r²SCAN+SOC predicts that tetragonal BaMnCuAs2 (space group I-4m2) has a MAE per unit volume of -0.14 MJ/m³ and a magnetocrystalline anisotropy (MCA) of -0.094 meV per magnetic atom.
r²SCAN+rVV10 with HSE06 band edges predicts that Pbcm TlF(100) on Fd-3m C(110) has a barrier height for holes going from the film to the substrate of 0.49 eV and a barrier height for electrons going from the substrate to the film of -1.38 eV.
r2SCAN gives La2CoZnC (space group P4/mmm) a site-averaged Co spin moment (incl. induced contributions) of 1.25 μ_B.
r²SCAN+rVV10 predicts that monoclinic LiPb2CeSe4 (space group P2/m) has a shortest Li–Se distance of 2.88 angstrom, a shortest Ce–Se distance of 2.93 angstrom and a shortest Pb–Se distance of 3.04 angstrom.